Within DFT-PBEsol, CuAg3 in I4/mmm is found to have a heat of formation of 0.1 eV atom⁻¹.
Zn2Pb3SeSTe3 in Cm was studied in r²SCAN+rVV10, where its heat of formation equals -0.5 eV atom⁻¹.
Within DFT-HSE06, AlPtRhTi in I-4m2 is found to have a heat of formation of -1.2 eV atom⁻¹.
Within PET-OMAD-S+D3(BJ) (machine-learned potential), Sc2InAlN4 in P4mm is found to have a heat of formation of -1.4 eV atom⁻¹.
Within r²SCAN+SOC, GaAuZr4N2 in P-6m2 is found to have a heat of formation of -1.3 eV atom⁻¹.
Within DFT-PBEsol, SnPtY in P63mc is found to have a heat of formation of -1.1 eV atom⁻¹.
Within AM05, Zr2AuAg in P4/mmm is found to have a heat of formation of -0.3 eV atom⁻¹.
Within LAK, ZnCdRb2Sb2 in P-6m2 is found to have a heat of formation of -0.5 eV atom⁻¹.
Within DFT-r2SCAN, Ir2TaSc in Pm is found to have a heat of formation of -0.8 eV atom⁻¹.
Within DFT-HSE06, GaAuSrN in P4/nmm (remark: doubtful: it includes the strain energy of another functional's geometry) is found to have a heat of formation of -0.5 eV atom⁻¹.
AgBrCl in P21/m was studied in DFT (LDA) (remark: doubtful: it relaxed to a cell whose proportions differ from the given one's by over 8%), where its heat of formation equals -0.7 eV atom⁻¹.
Ag2TiSeTe2 in Cmc21 was studied in r²SCAN+SOC, where its heat of formation equals -0.5 eV atom⁻¹.